Computed values

compound & symmetry & functional & formation energy [eV per atom] \\
\hline
Ti2CSb & P6_3/mmc & r²SCAN & -0.77 \\